Ga2 N1 Ta3 (P4132) by r2SCAN+rVV10 => bulk modulus 233 GPa
Ge1 Li2 Sr1 Te4 (I-42m) by r2SCAN+rVV10 => bulk modulus 30 GPa
O11 Sr4 Zr4 (Pm), B in an interstitial position by r²SCAN => binding energy of one added B atom -1.97 eV, volume that one added B atom takes up 11.4 Å³, change of the cell's net moment with one B atom added 3 μB
Ho2 Mg1 O6 Ti1 (P21/c) by r²SCAN => bulk modulus 183 GPa
ZnAlON (Pmc21) by r²SCAN => computed least direct gap 2.89 eV
Cu1 Hf2 Si4 (Cmcm), (150) face by PBEsol => work function 4.6 eV
Bi2Te2O7 (C2/m) by r²SCAN => density 7.04 g/cm³, energy above competing phases 52 meV/atom, cohesive energy 3.81 eV/atom
Ba1 F5 Sb1 (Pbcm) by r2SCAN+rVV10 => shear modulus 19 GPa, Young's modulus 48 GPa
Au1 Nb2 (I4/mmm) by r²SCAN => volume 18 Å³ per atom
Al2 Fe3 V1 (P-3m1) by r²SCAN => density 6.22 g/cm³, energy above competing phases 59 meV/atom, cohesive energy 4.51 eV/atom, states at Fermi level 0.62 per eV per atom
Li4 Pd1 Sn1 (Cmcm), (041) face by r²SCAN (remark: perhaps lowered by a distortion) => surface energy 0.7 J/m²
Bi7 Cs3 Se12 (Cm) by r²SCAN => net moment 0.0 μB per atom